DFT results

Mg2PbSiPAs3 (space group P1) by DFT-PBEsol (remark: without LO-TO splitting) → highest zone-center phonon 439 cm-1